DFT results

## lanthanum aluminum telluride (La<sub>2</sub>Al<sub>2</sub>Te) (R-3m)
DFT-r2SCAN results
ab-plane electron-phonon resistivity at 300 K: 56.41 μΩ cm
phonon-limited electrical resistivity ρ<sub>c</sub> at 300 K: 81.46 μΩ cm
dimensionless electron–phonon coupling λ<sub>el</sub>-ph: 0.383
electronic MFP λ<sub>e</sub> (T = 300 K): 5.056 nm